Computed values

Within HSE06, a C atom (bonded to 3 Si at 1.79 Å; 2.2 Å from the defect's centre; 3.9 Å into the 4H-SiC from the interface at the Si face (0001) of 4H-SiC) at a Si vacancy with added 2 H (charge -2; 3.4 Å into the 4H-SiC from the interface at the Si face (0001) of 4H-SiC) in a stack of SiO2 on the polar faces of 4H-SiC (remark: one small model of the interface) is found to have a C IAO charge (ground state) of -1.22 e.